Task: estimate the LAK on r2SCAN geometries result for a Zn atom (bonded to 4 O; 2.66 Å from the defect) at interstitial H (charge -1; as H on metal; nearest metals Ga at 1.6 Å, Zn at 1.8 Å, In at 2.5 Å, Zn at 2.7 Å and Ga at 3.1 Å) in amorphous mixed oxide of indium, gallium and zinc in the atomic proportions 4:1:1 (remark: such values missed their lab check; a learned potential made the glass; usually not the lowest form at this charge; includes a lasting rearrangement of the glass).
Answer: C_Q(⁶⁷Zn) -20.5 MHz

Q: What does rev-vdW-DF2 give for the loss of one H atom from adsorbed CH3CH2OH to the Ir(111) surface, leaving CH3CHOH* and H*, at a CH2CHCH2 precoverage of 2.9 per nm² (1.03 nm² cell) (remark: not checked against measurements)?
A: The ΔE_r (each adsorbed species calculated separately) is -0.24 eV.

Task: estimate the ωB97M-V/SMD//B3LYP-D4 with no outer waters result for [Cr(SO4)2(H2O)4]- in aqueous media (octahedral, quartet, ligand bound by 2 sulfuryl O; ligand, in any protonation state: sulfate).
Answer: intrinsic atomic orbital partial charge on chromium 1.54 e, average charge of one SO4 ligand from intrinsic atomic orbital analysis -1.51 e, ⟨q_IAO⟩ of the H₂O ligands 0.12 e, q_IAO(most positive H) 0.439 e and spin population at the Cr center 2.92

Q: What does r2SCAN+rVV10 give for the ligand transfer F* + Al(CH3)3 → CH3* + AlF(CH3)2, which hands CH3 to a top Zr atom (originally bonded to 6 F; already with 2 CH3 in place of as many F) on β-ZrF4 (100) surface (1.54 nm² cell) (remark: the saddle covers only part of the step; the saddle may be that of another motion)?
A: The TS Bader partial charge on the reacting F atom is -0.75 e, the TS Bader partial charge on the reacting Al atom is 2.40 e and the TS Bader partial charge on the reacting C atom is -0.37 e.

Q: What does r2SCAN on HSE06 geometries give for gold replacing silicon in zinc-blende Si0.5Ge0.5 (an ordered alloy, charge +1, spin 1, about C1 symmetry) (remark: the ground state is unsure)?
A: The integrated spin density summed over all Au sites is 0.30 electrons, the integrated spin density summed over all Ge sites is 1.14 electrons and the integrated spin density summed over all Si sites is 0.55 electrons.

Q: What does r2SCAN+rVV10//rev-vdW-DF2 give for Cl loss from Si2Cl6* to give SiCl2SiCl3* and Cl* on the Si-terminated (111) facet of C54-type TiSi2 already carrying 8.8 Si adatoms per nm² (1.36 nm² cell) (remark: the same calculation in rev-vdW-DF2 missed its lab check on clean surfaces' barriers; DFT didn't follow the whole path)?
A: The activation energy from the adsorbed reactant is 0.55 eV, the reverse activation energy relative to the separately adsorbed products is 1.27 eV, the apparent activation barrier, referenced to the gas-phase reactant is 0.02 eV and the transition-state energy relative to that on the clean surface, both referenced to the gas phase is -0.04 eV.

Q: What does PW6B95-D3(BJ)//ωB97X-D3(BJ) give for the gas-phase reaction MoO2(acac)2 + SiH3NHSiH3 → MoO(N(SiH3)2)(acac)2(OH) (second reactant: a molecular model of an imide bridge; surface modeled: silicon nitride; acac: acetylacetonate) (remark: not checked against measurements; part of the path wasn't followed, so the barrier may be higher)?
A: The ΔH‡ (298 K, singlet path, vs. separated reactants) is 116.9 kJ/mol.

Task: estimate the HSE06 result for ruthenium replacing aluminum in alpha-aluminium oxide (charge +1, spin 1, about C1 symmetry, nucleus: O with 3 Al at 1.87 to 2.01 Å and 1 Ru at 1.93 Å, 1.93 Å from the atom with the most spin).
Answer: smallest-magnitude principal value of the ¹⁷O hyperfine tensor -1.98 MHz, ¹⁷O principal hyperfine coupling constant (middle by magnitude) 6.18 MHz, oxygen-17 hyperfine interaction tensor eigenvalue farthest from zero -13.8 MHz and core spin-polarisation contribution to A_iso(¹⁷O) 5.81 MHz

Q: What does HSE06 give for H interstitial in 1:1:1 (In:Ga:Sn) amorphous In-Ga-Sn oxide (remark: a learned potential made the glass; not checked against measurements; the RPA puts such levels lower in energy; some of its traps are shallow in r2SCAN, and may ionise in a larger cell)?
A: The site-to-site standard deviation of the +1/-1 thermodynamic transition level is 0.24 eV and the standard deviation among sites of the charge-state transition level (+1/-1), after any energetically downhill hop in either charge state is 0.24 eV.

Q: What does ωB97M-V//ωB97X-D3(BJ) give for the precursor complex in the gas-phase ligand metathesis of Al(CH3)2Cl with SiH(CH3)3 giving AlH(CH3)Cl and Si(CH3)4 (singlet) (remark: not checked against measurements)?
A: The 298 K enthalpy referenced to the isolated reactants is -37.9 kJ/mol.

Q: What does rev-vdW-DF2//r2SCAN+rVV10 give for the etch step (*Ge)(*GeH)2Ge• + PF5(g) → (*Ge)(*GeH)2GeF + PF4(g) (the dangling bond taking F from PF5) on Ge(110), with one H on each top Ge atom (1.36 nm² cell) (remark: r2SCAN+rVV10 missed its lab check on barriers; a state is metallic, and so sensitive to the k-mesh; semilocal DFT tends to lower or remove radicals' barriers)?
A: The activation energy E_a with respect to the adsorbed reactant state is 0.83 eV and the effective activation energy E_a,eff (largest rise from any state to any subsequent state, desorption included) is 1.02 eV.

Q: What does r2SCAN with semicore states give for an O atom (bonded to 4 In at 2.08 to 2.36 Å) in amorphous mixed oxide of indium, gallium and zinc in the atomic proportions 3:1:1 (defect-free, quenched sample 7) (remark: such values missed their lab check; a learned potential made the glass)?
A: The ¹⁷O quadrupolar coupling constant C_Q is -2.02 MHz.

Task: estimate the PBEsol on HSE06 geometries result for C on N's site next to Si on N's site in beta-Si3N4 in P63/m (charge +1, spin 1/2, on the N site with 3 Si at a mean 1.73 Å and the N site with 3 Si at a mean 1.73 Å, about C1 symmetry, nucleus: Si with 3 N at 1.69 to 1.70 Å and 1 Si at 2.32 Å, 2.32 Å from the atom with the most spin) (remark: this charge is never the stable one).
Answer: net spin within the atom's Voronoi cell 0.156 electrons

Task: estimate the r2SCAN+rVV10 result for an O atom (in C10H28GeO2SbSi2; bonded to C and Ge; accepting an H bond from O; one of 2 alike) of the adsorbed product of the step O-Ge(OEt)3* + Sb(SiMe3)3 → O-Ge(OEt)2(Sb(SiMe3)2)* + SiMe3(OEt) (earlier: Ge(OEt)4 binds at O-H and loses OEt as EtOH) on hydroxylated α-cristobalite SiO2(101) (single silanols, 4.9 OH/nm²) (coverage 0.61 per nm²) (remark: the product may have lower forms).
Answer: d(O–C) 1.44 Å, d(O–Ge) 1.80 Å, acceptor···H separation in the H bond accepted from O–H 1.78 Å and vertical distance above the highest heavy atom of the adsorbate-free surface 1.9 Å

Task: estimate the r2SCAN+rVV10 result for the band of the scissor of CH2 bonded to C and three Ru (2 modes per cell) at the reacting site after the step ZnEt* → Zn* + Et* (earlier: ZnEt2 dissociates at its bond to Et) on adsorbate-free Ru(0001) (1.0 nm² cell) (remark: not checked against measurements; the product may have lower forms).
Answer: IR band intensity per simulation cell (electric field along the surface normal) 0.0 km/mol

Q: What does rev-vdW-DF2 give for the loss of one H atom from adsorbed (CH3)3CNH2 to the Rh(111) surface, leaving CH3C(CH2)(CH3)NH2* and H*, at a PF3 precoverage of 3.0 per nm² (1.01 nm² cell) (remark: this method missed its lab check on clean surfaces' barriers; any barrier to entering the layer is left out)?
A: The apparent activation barrier, referenced to the gas-phase reactant is -0.86 eV.

Task: estimate the HSE06 result for TaS3 in C2/m (r2SCAN structure, axes b < c < a) (remark: without dispersion, so weakly bound layers or chains may lie too far apart).
Answer: resistivity-mean free path product ρλ in the constant-λ approximation (from the orientationally averaged conductivity) 69.5 ×10⁻¹⁶ Ω m²

Task: estimate the TASK on r2SCAN geometries result for InSb (F-43m) with Si replacing 6.25% of the In atoms (9.0×10²⁰ cm⁻³) (periodic array of neutral dopants, at the undoped r2SCAN+rVV10 lattice, no spin-orbit coupling) (remark: not checked against measurements; the sampled k-points may miss some valleys).
Answer: height of the Fermi level above the conduction band bottom in the undoped crystal with the same free-electron density and a uniform neutralising background 1.116 eV

Task: estimate the HSE06 result for the silver-vacancy pair (Ag_{Zn}–V_{Zn}) in zinc(II) oxide (charge 0, spin 1/2, about Cs symmetry, nucleus: O with 3 Zn at 2.01 Å, with the most spin).
Answer: a_iso(¹⁷O) -55.4 MHz, ¹⁷O anisotropic HFCC A_aniso (A∥ = A_iso + 2A_aniso) -128 MHz, ¹⁷O quadrupole coupling constant -13.5 MHz, asymmetry parameter η 0.01, net spin within the atom's Voronoi cell 0.875 electrons and s-orbital spin population in the atom's PAW sphere 0.013 electrons

Q: What does r2SCAN molecular dynamics give for one impact of a neutral 25 eV Ar atom on Si(100)-(2×1), with one Cl on each dimer atom, after 3.4 exchanges per nm² of Cl for F (incident along the normal, aimed at a point 0.1 Å from the highest Si atom, on a line that passes 0.58 Å from F 1.5 Å above the top and 0.10 Å from Si at the top, slab at 0 K, depths below the host's highest atom, negative above it) (remark: one trajectory, not a mean)?
A: The rise in potential energy 343 fs into the simulation is 10.23 eV and the rise in potential energy 469 fs into the simulation is 9.27 eV.

Task: estimate the PBEsol result for a-Ru36Al24N40 (melt-quenched) (remark: some light atoms bonded to each other; its elements have begun to separate, so it may depend on the cell's size; a learned potential made the glass).
Answer: dens. 6.63 g cm⁻³

Q: What does r²SCAN give for an O atom (bonded to 2 In and 1 Ga; 2.91 Å from the defect) at an O vacancy (charge 0; the missing O was bonded to 1 In and 2 Ga; nearest metals In at 1.8 Å, Ga at 1.8 Å, Ga at 2.7 Å, Ga at 3.0 Å and In at 3.6 Å) in a-InGaO (In:Ga = 2:1) (remark: not checked against measurements; a learned potential made the glass; the structure isn't a minimum in HSE06; it may ionize in a larger cell; with the core hole its sign may differ)?
A: The O 1s BE shift (initial state only) vs. mean O BE of the defect-free film is -0.06 eV and the O 1s BE shift (initial state only, same atom, defective minus pristine) is 0.42 eV.

Task: estimate the HSE06 result for the magnesium-nitrogen pair (Mg_{Hf}–N_{O}) in monoclinic hafnium dioxide in #14 (charge 0, spin 1/2, on the O site with 3 Hf at a mean 2.08 Å, about C1 symmetry, nucleus: Mg with 6 O at 2.01 to 2.29 Å and 1 N at 2.37 Å, part of the defect, 2.37 Å from the atom with the most spin) (remark: the isotropic part lacks core polarization).
Answer: ²⁵Mg Fermi contact term a_iso 3.09 MHz and ²⁵Mg axial hyperfine parameter b (A∥ = a + 2b) -0.31 MHz

Q: What does LAK ΔSCF on r2SCAN geometries give for an O atom (neighbours Ga at 1.82 Å (which has 4 O), Ga at 1.95 Å (5 O), In at 2.12 Å (6 O)) in amorphous In-Ga-Zn oxide (In:Ga:Zn = 1:3:6) (defect-free, quenched sample 6) (remark: not checked against measurements; a learned potential made the glass)?
A: The ΔE_B(O 1s) with respect to the pristine-film O average is -0.23 eV.